Computed values

scalar-relativistic LDA gives an isolated pair of neutral P and Sb atoms (lowest electronic state found, head-on collision, by centre-of-mass energy) (remark: not checked against measurements) a r<sub>min</sub> at 1 eV of 1.706 angstrom, a r<sub>min</sub> at 3 eV of 1.655 angstrom, a r<sub>min</sub> at 10 eV of 1.528 angstrom, a r<sub>min</sub> at 30 eV of 1.331 angstrom, a r<sub>min</sub> at 100 eV of 1.047 angstrom and a r<sub>min</sub> at 300 eV of 0.802 angstrom.
ωB97M-V//r²SCAN+rVV10 with a CCSD(T) cluster correction predicts that the etch step (*Si)3SiH + HF(g) → (*Si)2SiHF + *SiH (HF breaking the Si-Si back bond) on Si(111) with one H bonded to every outermost Si atom (cell area 1.15 nm²) (remark: r2SCAN+rVV10 missed its lab check on barriers) has a barrier height measured from the adsorbed state of 2.21 eV, a transition-state energy vs. reactants at infinite separation of 2.12 eV and a reverse activation barrier, E<sub>a</sub>,rev of 2.32 eV.
DFT-r2SCAN gives Si diffusing by the vacancy mechanism in titanium nitride (TiN) (Fm-3m) (occupying the Ti lattice site, associated with a missing Ti atom) (remark: not checked against measurements) a binding energy of the solute–vacancy pair (positive values mean binding) of 0.37 eV.
vdW-DF2 predicts that SiBr<sub>4</sub> on the 0.25 ML hcp-O (2×2) precovered Ru(0001) surface (coverage 0.99 per nm², reacted: split into SiBr2 (on O and Ru) and 2 × Br (on Ru), 2 Br-Si bonds opened) (remark: not checked against measurements; other products may be lower) has a reactive adsorption energy E<sub>ads</sub> vs. gas-phase adsorbate (more negative = stronger binding) of -2.48 eV.
one-shot HSE06 on r²SCAN+rVV10 orbitals and geometries predicts that a slab model of the monoclinic ZrO<sub>2</sub> (010) surface (P21/c, free-standing, 6 cation layers) (pristine surface, (1×2) cell) (remark: not checked against measurements; the k-mesh can miss a band edge) has an E<sub>ea</sub> relative to the bulk conduction-band edge (mean of both sides) of 3.50 eV.
RPBE//r²SCAN+rVV10 predicts that the reaction La(C2H5)3* → La vacancy + La(C2H5)3(g) at a top La atom (originally bonded to 9 F) on (0001) LaF<sub>3</sub> surface (cell area 1.33 nm²) (remark: not checked against measurements) has an energy change on desorption of the etch product of 0.57 eV.
RPBE//rev-vdW-DF2 gives the reaction cyclo[C(CHCH)CHCHCHCH]* → cyclo[C(CHCH)CCHCHCH]* + H* on Ir(211) (remark: not checked against measurements) a reaction energy for separately adsorbed reactants and products of 0.15 eV.
PBE0-D3(BJ)/SMD//B3LYP-D4 with no outer waters gives the aqueous conversion of [In(HCO3)(OH)(H2O)4]⁺ (octahedral, singlet, ligand bound by 1 O, protonated at O) to [In(HCO3)(OH)(H2O)5]⁺ (pentagonal bipyramidal, singlet, ligand bound by 1 O, protonated at O) (balanced by liquid water; ligand, in any protonation state: carbonate) (remark: not checked against measurements) a change in standard Gibbs free energy at 25 °C of 23.7 kJ/mol.
r²SCAN on r²SCAN+rVV10 geometries gives a surface N atom (bonded to 2 H and 2 Si; donating 2 H bonds to N; 1.4 Å below the adsorbate-free surface's top heavy atom) beside intact adsorbed GeCl4 on β-Si3N4(0001) with 6.0 NH2 and 6.0 NH per nm² (coverage 0.67 per nm²) (remark: a bond of the surface opens) a ground-state q<sub>Bader</sub>(N) of -1.85 e and an atoms-in-molecules (AIM) charge on N with the core vacancy present and its charge counted of -1.56 e.
DFT-HSE06 gives alpha-Zr (r2SCAN lattice parameters and atomic positions) a ρ₀λ product along a (constant mean free path approximation) of 16.6 ×10⁻¹⁶ Ω m², a resistivity–mean free path product for transport along c, constant-λ approximation of 13.2 ×10⁻¹⁶ Ω m² and a ρ·λ (constant-MFP model, with ρ taken as 3/Tr σ) of 15.3 ×10⁻¹⁶ Ω m².
binary-encounter-Bethe (BEB) theory on Hartree-Fock orbitals with an ωB97M-V threshold predicts that gaseous AsHF2 (name: difluoroarsine) (remark: not checked against measurements) has a Maxwell-averaged electron ionisation rate coefficient ⟨σv⟩ at T<sub>e</sub> = 2 eV of 5.8e-17 m³/s, a Maxwell-averaged electron ionisation rate coefficient ⟨σv⟩ at T<sub>e</sub> = 3 eV of 5.6e-16 m³/s, a Maxwell-averaged electron ionisation rate coefficient ⟨σv⟩ at T<sub>e</sub> = 5 eV of 4.4e-15 m³/s and a Maxwell-averaged electron ionisation rate coefficient ⟨σv⟩ at T<sub>e</sub> = 10 eV of 2.7e-14 m³/s.
r²SCAN+rVV10 predicts that perovskite BaSnO3 (stress-free, space group Pm-3m, pseudocubic axes a ≤ b ≤ c) (remark: this method missed its lab check) has a wavenumber of the soft transverse optical phonon polarised along a of 135 cm⁻¹, a soft-mode frequency (E ∥ b) of 135 cm⁻¹, a frequency of the soft mode polarized along c of 136 cm⁻¹, a soft-mode fraction of the ionic dielectric constant along a of 0.33, a proportion of the ionic dielectric response along b arising from the soft phonon of 0.33 and a relative weight of the soft mode in the phonon part of the permittivity (E ∥ c) of 0.34.